With r2SCAN+rVV10, we obtain for Ba3Pb2S7 (space group #14) a volume of 29 Å³ per atom.

Calculations on Hg7Cd8PtTe8S8 (space group #1) with r2SCAN+rVV10 yield a volume of 29 Å³ per atom.